Calculated properties

formula; symmetry; case; method; remark; result
unsupported (001) nanosheet comprising 6 cationic layers of orthorhombic Pca21-HfO2; -; polar axis c, 1×2 cell, with 1 × (O²⁻ added on the positive face and O²⁻ taken off on the negative face) per 52 Å² cell; LDA on r2SCAN+rVV10 geometries; "not checked against measurements; rough, as the bare film leaves this phase"; energy change ΔE on adding charges to the faces of the bare film, per pair (negative if exothermic) 2.692 eV
gaseous [ZnH(OtBu)]2; -; -; PBE0-D3(BJ); -; "total dipole moment 0.02 D; HOMO energy level -7.48 eV; theoretical HOMO–LUMO gap 7.24 eV; E_ZPVE 695.3 kJ/mol; standard molar entropy at 298 K 563 J/(mol K); wavenumber of the strongest IR-active mode in the harmonic approximation 460 cm-1"
bare W(110); -; reaction MoCl5 → MoCl4* + Cl* (dissociative adsorption), 1.13 nm² cell; RPBE//r2SCAN+rVV10; not checked against measurements; "E_ads before reaction (negative = bound) -4.14 eV; E(product) − E(separated reactants) -4.33 eV; E(product, best site found) − E(separated reactants) -4.77 eV"
a free-standing (101) film of 3 cation layers cut from monoclinic (P21/c) Hf0.5Zr0.5O2; -; Hf and Zr in alternate planes, bare; r2SCAN+rVV10; "not checked against measurements; the film left that phase as it relaxed, and what it became depends on the search"; "mean bond distance from O to its 2 nearest-neighbor cations at the surface where the vacuum level is lower 1.96 Å; average Bader charge of 2-fold cation-coordinated oxygen at the lower-vacuum-level surface -1.21 e; mean bond distance from O to its 3 nearest-neighbor cations at the surface where the vacuum level is lower 2.14 Å; average Bader charge of 3-fold cation-coordinated oxygen at the lower-vacuum-level surface -1.33 e; mean bond distance from O to its 4 nearest-neighbor cations at the surface where the vacuum level is lower 2.22 Å; average Bader charge of 4-fold cation-coordinated oxygen at the lower-vacuum-level surface -1.38 e"
dissociative electron attachment to gas-phase P(NH2)3 producing P(NH2)2⁻ and NH2; -; -; CCSD(T)//ωB97X-D3(BJ); not checked against measurements; thermodynamic threshold energy at 0 K 3.15 eV
oxygen vacancy (V_O) close to the interface between amorphous Al2O3 and amorphous In3GaZn2O8; -; 3.2 Å into the amorphous Al2O3 from interface 2, at a site bonded to 3 Al, Fermi level at the VBM of amorphous In3GaZn2O8, against O2 molecules; HISS; "one site in one model; not checked against measurements"; "formation energy (q = +1) 3.47 eV; formation energy (q = 0) 6.86 eV"
orthorhombic (Pca2_1) ZrO2(001) ferroelectric capacitor with Al(111) electrodes at zero bias; -; 8 cation planes thick, fcc Al strained to fit the film, abrupt single-domain model, polarization counted from cubic fluorite; PBEsol on r2SCAN+rVV10 geometries; "the same calculation in r2SCAN+rVV10 missed its lab check; the electrode is strained by up to 6.5%; includes any change in the interface's bonding"; switching-induced shift of the electron injection barrier (P away from minus toward the electrode) -0.06 eV
hexagonal SrNi3Ge2; P63/mmc; -; TASK; not checked against measurements; "ρλ along the a axis at constant λ 9.11 ×10⁻¹⁶ Ω m²; ρ₀λ product along c (constant mean free path approximation) 149 ×10⁻¹⁶ Ω m²; directionally averaged resistivity–mean free path product, constant-λ approximation 13.3 ×10⁻¹⁶ Ω m²"
amorphous InGaZnO4 quenched at 270 K/ps; -; "In atom (neighbours O at 2.14, 2.14, 2.15, 2.18 and 2.24 Å; nearest metal Zn at 3.08 Å; 2.29 Å from the defect) at an O vacancy (charge +1; the missing O was bonded to 2 In, 1 Ga and 1 Zn; nearest metals Ga at 1.9 Å, Zn at 2.0 Å, In at 2.2 Å, In at 2.3 Å and In at 3.7 Å)"; DFT-r2SCAN; "a learned potential made the glass; it may ionize in a larger cell; this form is never the stable one in HSE06"; "s-like net spin within the atom's PAW radius 0.025 electrons; atomic p spin population (PAW sphere) 0.007 electrons; nd↑ − nd↓ in the atom's PAW sphere 0.003 electrons"
oxygen vacancy in Mo(110)/a-Al2O3/Mo(110) stack; -; 3.7 Å from the electrode's outer plane at interface 1, in the amorphous Al2O3, at a site bonded to 3 Al, 8.9×10¹³ per cm²; DFT-HSE06; one site in one model; "Bader electrons gained by the electrode from the defect 0.83; shortest Al···Al distance across the vacancy site 3.37 Å"
the Σ75 (7-51)[11-2] symmetric tilt grain boundary in fluorite NiSi2; -; -; DFT-PBEsol; "not checked against measurements; a lower structure may exist; may depend on the cell's size"; excess energy of the grain boundary per unit area 0.937 J/m2
tetragonal Mg2Rh; I4/mmm; -; RPBE + Boltzmann transport; the same calculation in r2SCAN missed its lab check; "phonon-limited electrical resistivity along a at 673 K 17.8 μΩ·cm; electrical resistivity due to phonon scattering at 673 K, current along c 12.9 μΩ·cm; ρph,avg at 673 K (average over directions) 15.8 μΩ·cm"
non-crystalline SiO2 with 1 mol of OH per 6 mol of Si (simulation cell Si36O75H6); -; reaction Si-O + H2O → Si-OH + H-O of one molecule with one Si-O bond, mean over 3 typical bonds; rev-vdW-DF2 on r2SCAN+rVV10 geometries; "the same calculation in r2SCAN+rVV10 missed its lab check on reaction energies; the glass is a bond-switching model"; product-state energy with the free molecule plus empty glass as the zero of energy (negative = more stable) 0.17 eV
Ti(cyclo[CCHCHCHCH])(N(CH3)2)3 adsorbed on Si-terminated C54-TiSi2(111); -; -; rev-vdW-DF2; the surface itself rearranges; "shortest Ti–Si bond length between adsorbate and surface 3.12 Å; shortest N–Si bond length between adsorbate and surface 1.97 Å; shortest C–Si bond length between adsorbate and surface 1.96 Å; shortest C–Ti bond length between adsorbate and surface 2.42 Å; length of the longest Ti-N bond within the adsorbed species 2.18 Å; length of the longest C-N bond within the adsorbed species 1.48 Å"
alpha-Al2O3; R-3c; Au in an interstitial position; DFT-r2SCAN; -; Q_Bader(Au), q = -1 -1.03 e
gaseous TiF2⁻; -; doublet, anion of: titanium difluoride; r2SCAN-D4//ωB97X-D3(BJ); -; electronic energy of the quartet relative to the doublet 0.09 eV